Simulation summary

1. Ga6Sn [P4/nbm], (101) surface plane, 4.7 Å film: DFT-HSE06 (remark: doubtful) DOS within ~0.2 eV of E_F 0.252 states/eV per atom
2. Nb2Fe [I4/mmm], (100) surface, 7.8 Å film: DFT-HSE06 DOS within ~0.2 eV of E_F 0.564 states/eV per atom, near-E_F spin polarization 6.52 %, largest on-site spin moment 3.188 μB
3. YScGa, (100)-oriented slab, about 8 Å thick (on the ordered crystal's own axes), with Al for the outermost Ga: DFT-PBEsol DOS within ~0.2 eV of E_F 1.489 states/eV per atom
4. Zr3RuRh2 [P-3m1], (10-10) surface plane, 8.0 Å film: DFT-PBEsol DOS within ~0.2 eV of E_F 0.717 states/eV per atom
5. Hf6CN2 [P-31m], (11-20) surface plane, 5.6 Å film: HISS DOS within ~0.2 eV of E_F 0.809 states/eV per atom
6. TiV2NiSi2 [R-3m]: DFT-PBEsol DOS within ~0.2 eV of E_F 1.075 states/eV per atom, G_VRH 30.95 GPa, isotropic Young's modulus in the Voigt–Reuss–Hill (VRH) scheme 86.63 GPa, elastic constant C11 147.0 GPa, elastic constant C12 136.8 GPa, elastic constant C13 125.0 GPa
7. MoPd3 [I4/mmm]: r2SCAN+rVV10 DOS within ~0.2 eV of E_F 0.710 states/eV per atom, average Fermi velocity 3.992 10⁵ m/s
8. CaLaZn [I4mm], (100) surface plane, 5.4 Å film: DFT-HSE06 DOS within ~0.2 eV of E_F 0.555 states/eV per atom
9. V2GaC [P63/mmc], (10-10) surface plane, 5.0 Å film: DFT-PBEsol DOS within ~0.2 eV of E_F 0.759 states/eV per atom
10. CoPt2 [I41/amd], (001) surface plane, 5.7 Å film: PBEsol+SOC DOS within ~0.2 eV of E_F 1.749 states/eV per atom, largest on-site spin moment 2.067 μB, maximum absolute local orbital moment 0.145 μB
11. NiAlGe [F-43m]: SG4 DOS within ~0.2 eV of E_F 0.340 states/eV per atom, average Fermi velocity 9.004 10⁵ m/s
12. CaAg3In [I4mm], (100) surface plane, 4.1 Å film: DFT-PBEsol (remark: doubtful) DOS within ~0.2 eV of E_F 0.457 states/eV per atom
13. L12 MgPt3, (111) surface plane, 9.0 Å film: SCAN+rVV10 (remark: doubtful) DOS within ~0.2 eV of E_F 0.835 states/eV per atom
14. RhNi4 [I4/mmm]: DFT-r2SCAN DOS within ~0.2 eV of E_F 1.142 states/eV per atom, near-E_F spin polarization -69.95 %, largest on-site spin moment 0.879 μB
15. D022 VAl3: DFT-PBEsol DOS within ~0.2 eV of E_F 0.248 states/eV per atom, average Fermi velocity 2.043 10⁵ m/s
16. VWGe4 [P4/mmm]: DFT-PBEsol DOS within ~0.2 eV of E_F 0.376 states/eV per atom
17. Zr6CN2 [P-31m], (10-10) surface plane, 9.8 Å film: DFT (LDA) DOS within ~0.2 eV of E_F 0.998 states/eV per atom
18. PtCu2 [P-3m1], (10-10) surface plane, 11.6 Å film: HSE12s DOS within ~0.2 eV of E_F 0.306 states/eV per atom
19. CoPt2Ni2Si4 [P3m1], (11-20) surface plane, 7.8 Å film: DFT-PBEsol DOS within ~0.2 eV of E_F 0.647 states/eV per atom
20. Zr4Ag [I4/m], (101) surface plane, 7.1 Å film: DFT-r2SCAN DOS within ~0.2 eV of E_F 1.123 states/eV per atom
21. La3Pd2CuAl3 [P-62m], (10-10) surface plane, 12.5 Å film: DFT-r2SCAN DOS within ~0.2 eV of E_F 0.650 states/eV per atom
22. ZnGa4Al5 [P2/m], (110) surface plane, 4.1 Å film: DFT-PBEsol DOS within ~0.2 eV of E_F 0.436 states/eV per atom
23. TiWB2 [Pmc21], (010) surface plane, 9.0 Å film: DFT-HSE06 DOS within ~0.2 eV of E_F 0.358 states/eV per atom
24. YSc2Pd4In [R-3m]: DFT-r2SCAN DOS within ~0.2 eV of E_F 0.522 states/eV per atom
25. Ba2La4As3N2 [I4/mmm], (101) surface, 4.8 Å film: HISS DOS within ~0.2 eV of E_F 0.416 states/eV per atom
26. Sc2N [P63mc], (11-20) surface, 8.0 Å film: DFT-PBEsol DOS within ~0.2 eV of E_F 0.867 states/eV per atom
27. MgFeIr2 [Fm-3m]: DFT-HSE06 DOS within ~0.2 eV of E_F 0.277 states/eV per atom, near-E_F spin polarization 16.25 %, largest on-site spin moment 3.661 μB
28. SrMgPd, (100)-oriented slab, about 8 Å thick, with Au for the outermost Pd: DFT-PBEsol (remark: doubtful) DOS within ~0.2 eV of E_F 0.523 states/eV per atom
29. ScNbRuRh [F-43m]: DFT-PBEsol DOS within ~0.2 eV of E_F 0.803 states/eV per atom, average Fermi velocity 3.267 10⁵ m/s, G_VRH 43.20 GPa, isotropic Young's modulus in the Voigt–Reuss–Hill (VRH) scheme 120.9 GPa, elastic constant C11 229.6 GPa, elastic constant C12 187.2 GPa
30. Ni5SnAs2, (001)-oriented slab, about 11 Å thick (on the ordered crystal's own axes): DFT-HSE06 DOS within ~0.2 eV of E_F 0.284 states/eV per atom
31. HfPt8 [I4/mmm], (100) surface, 8.4 Å film: DFT-PBEsol (remark: doubtful) DOS within ~0.2 eV of E_F 1.214 states/eV per atom
32. CuO2Br [R-3m], (11-20) surface plane, 6.3 Å film: DFT-PBEsol DOS within ~0.2 eV of E_F 0.674 states/eV per atom, largest on-site spin moment 0.000 μB